DFT results

r²SCAN gives Ba5Zr3Ti2O15 (space group R-3m) a formation energy of -3.5 eV/atom.